Calculated properties

Cd$_{4}$HgSeTe$_{4}$ [Imm2] / r2SCAN+SOC / mean electron effective mass 0.05 electron masses
CrAlSe$_{3}$ [Cmc2$_{1}$] / r2SCAN+rVV10 / mean electron effective mass 0.75 electron masses
W$_{2}$Mo$_{3}$S$_{10}$ [Cm] / vdW-DF-cx (remark: doubtful) / mean electron effective mass 0.66 electron masses
ScSe$_{2}$ [P$\bar{1}$], ultrathin sheet, 1 layer / LDA / mean electron effective mass 0.82 electron masses